Calculated properties

SevenNet-0 (machine-learned potential) run on CaPt3Ga2 (P6/mmm) finished: elastic stiffness c44 = 33.96 GPa, Poisson's ratio νH in the Hill approximation = 0.390, polycrystalline longitudinal sound velocity = 4.072 km/s, transverse sound velocity vt of the polycrystalline aggregate = 1.729 km/s, θD^el = 220.4 K
EV93 run on orthorhombic Sn₄Sr (No. 63), (110)-oriented surface, 18.3 Å thick film finished: WF = 2.91 eV
hybrid DFT (HSE06) run on tetragonal ReCs₂FBr₅ (No. 107), (100)-oriented surface, 3.7 Å thick film (remark: not the ground state) finished: theoretical energy band gap = 2.91 eV
WC run on TiRuAl5 (P4/mmm), Au substituting for Ru, 1 in 4 finished: electronic DOS in a window of about ±0.4 eV centered on the Fermi energy = 0.438 states/eV per atom
hybrid DFT (HSE06) run on tetragonal NiPdMg₂ (No. 123), aluminum replacing magnesium (Al_{Mg}), 1-in-16 replacement finished: electronic DOS in a window of about ±0.4 eV centered on the Fermi energy = 0.274 states/eV per atom
GAM run on K2PbW2O8 (R-3m) finished: formation energy per atom = -1.84 eV/atom
PET-OMat-S (machine-learned potential) run on Pd2Au3In8 (Cmmm), (010) surface, 13.0 Å film finished: E_surf = 0.77 J/m^2
PET-OMat-S (machine-learned potential) run on orthorhombic Hf₄Mg₄SbAs₃ (No. 38) finished: formation energy per atom = -0.49 eV/atom
DFT (r2SCAN) run on tetragonal InPt₂U₂ (No. 136), (100)-oriented surface, 11.1 Å thick film (remark: doubtful: the cells may differ in a second way, such as a distortion that only some of them made, so their differences needn't come from the stated change) finished: WF = 3.23 eV
CAM-B3LYP run on SrMnF5 (C2/c) (remark: not the ground state) finished: theoretical energy gap between occupied and unoccupied states = 6.817 eV, maximum spin magnetic moment on a single atom = 3.427 μB
DFT (PBEsol) run on monoclinic V₂TaN (No. 12), (010)-oriented surface, 8.7 Å thick film finished: WF = 4.43 eV
DFT (PBEsol) run on TaTi4C5 (I4/m), F substituting for C (next to 2 Ta and 4 Ti), 1 in 15 finished: ΔE_sub = -2.42 eV
DFT (r2SCAN) run on double perovskite PtNiLa₂O₆, (010)-oriented surface, 8.5 Å thick film finished: E_surf = 1.54 J/m^2
DFT (PBEsol) run on monoclinic Zn₂PdNi₃La₄ (No. 8) finished: polycrystalline longitudinal sound velocity = 3.744 km/s, transverse sound velocity vt of the polycrystalline aggregate = 1.682 km/s, θD^el = 207.4 K
r²SCAN+D3(BJ) run on Sn5Ge7 (P2) finished: electronic DOS in a window of about ±0.4 eV centered on the Fermi energy = 0.053 states/eV per atom
r²SCAN+D3(BJ) run on monoclinic Bi₂ScSbSe₆ (No. 8), free-standing 2D crystal, layer count 1 finished: cleaving energy = 0.32 J/m^2
DFT (PBEsol) run on cubic Al₁₂NbTi₃ (No. 229) finished: theoretical energy band gap = 0.00 eV
SOGGA run on BiSb₂GaSe₆, free-standing 2D crystal finished: E_vac − E_VBM = 5.21 eV
PET-OMat-S (machine-learned potential) run on cubic Ti₃Te (No. 223) finished: shear modulus (VRH average) = 34.66 GPa, Young's modulus (Voigt–Reuss–Hill average) = 93.63 GPa, elastic stiffness c11 = 180.2 GPa, elastic stiffness c12 = 66.51 GPa, elastic stiffness c44 = 24.61 GPa, Poisson's ratio νH in the Hill approximation = 0.350
PET-OMat-S (machine-learned potential) run on monoclinic Ir₃CoTa₄Ge₄ (No. 6) finished: transverse sound velocity vt of the polycrystalline aggregate = 2.335 km/s, θD^el = 313.7 K
DFT (r2SCAN) run on monoclinic GaZn₂Rh (No. 11), (010)-oriented surface, 6.2 Å thick film finished: electronic DOS in a window of about ±0.2 eV centered on the Fermi energy = 0.492 states/eV per atom
DFT (r2SCAN) run on orthorhombic Sn₃Au₃K (No. 59), (100)-oriented surface, 9.3 Å thick film (remark: doubtful: the k-mesh, or the interpolation on it, may be too coarse) finished: electronic DOS in a window of about ±0.2 eV centered on the Fermi energy = 0.279 states/eV per atom
vdW-DF2 run on hexagonal Ti₄GeC₂Bi (No. 187), (112̄0)-oriented surface, 6.3 Å thick film finished: electronic DOS in a window of about ±0.2 eV centered on the Fermi energy = 0.755 states/eV per atom
DFT (LDA) run on monoclinic AlGa₂InSe₆ (No. 15), (001)-oriented surface, 6.5 Å thick film finished: E_vac − E_VBM = 6.03 eV
PBEsol+DMFT run on tetragonal RuLaNa₂O₆ (No. 139) finished: maximum long-time d-shell magnetic moment in the paramagnetic phase = 0.454 μB, maximum equal-time d-shell moment = 1.753 μB, ratio of the quasiparticle effective mass to the band mass = 1.243
HSE06+D3(BJ) run on monoclinic ScAs₃S₆ (No. 11) finished: theoretical widest gap in the density of states around EF = 1.268 eV, theoretical energy gap between occupied and unoccupied states = 1.268 eV
MACE-MPA-0 (machine-learned potential) run on monoclinic Hg₂MgSTeSe (No. 8) finished: transverse sound velocity vt of the polycrystalline aggregate = 1.405 km/s, θD^el = 150.8 K
DFT (r2SCAN) run on trigonal La₃Se₂S (No. 164), neutral krypton in an interstitial position (Krᵢ), pure-element reservoirs, 24-atom supercell finished: defect formation enthalpy ΔHf = 6.05 eV
SevenNet-0 (machine-learned potential) run on orthorhombic Ag₃Sr₅ (No. 69), neutral interstitial silver (Agᵢ), Sr-rich case, periodic cell with 32 atoms finished: defect formation enthalpy ΔHf = 0.82 eV
DFT (r2SCAN) run on tetragonal Au₂YSi₂ (No. 139), antimony replacing silicon (Sb_{Si}), 1-in-10 replacement finished: lattice constant a = 4.291 Å, lattice constant c = 10.32 Å, avg. dopant–NN distance (5 neighbors) = 2.793 Å, atomic volume change ΔΩ/Ω0 = 3.261 %
DFT (PBEsol) run on monoclinic Mg₂Si₃O₈ (No. 12), (110)-oriented surface, 14.2 Å thick film finished: E_vac − E_VBM = 7.13 eV
DFT (r2SCAN) run on rhombohedral IrCaO₃ (No. 148), (0001)-oriented surface, 4.8 Å thick film finished: electronic DOS in a window of about ±0.2 eV centered on the Fermi energy = 0.339 states/eV per atom, spin polarization P close to the Fermi level = -81.15 %, maximum spin magnetic moment on a single atom = 0.528 μB